DFT results

## orthorhombic ScFeAl<sub>2</sub> (No. 63), ferromagnetic (001) sheets with alternating magnetization
optPBE-vdW results
magnetic moment per atom: 0.0 μ_B/atom

## tetragonal La<sub>2</sub>Co<sub>3</sub>RuGe<sub>4</sub> (No. 115)
SCAN results
magnetic moment per atom: 0.1 μ_B/atom

## tetragonal SrCuMnGe<sub>2</sub> (No. 119)
SCAN results
magnetic moment per atom: 0.8 μ_B/atom

## orthorhombic Mg<sub>3</sub>FeO<sub>4</sub> (No. 65)
HSE06 results
remark: not the ground state
magnetic moment per atom: 0.0 μ_B/atom

## orthorhombic Pb<sub>2</sub>FeTaO<sub>6</sub> (No. 25)
PBEsol results
remark: not the ground state
magnetic moment per atom: 0.4 μ_B/atom

## orthorhombic Fe<sub>2</sub>Co<sub>3</sub>Pt<sub>2</sub>Ni (No. 25)
LDA results
magnetic moment per atom: 1.5 μ_B/atom

## Mg2Mn2S3Se (Cm)
PBEsol results
magnetic moment per atom: 0.0 μ_B/atom

## monoclinic Sr<sub>2</sub>V<sub>3</sub>O<sub>8</sub> (No. 12)
r²SCAN results
magnetic moment per atom: 0.2 μ_B/atom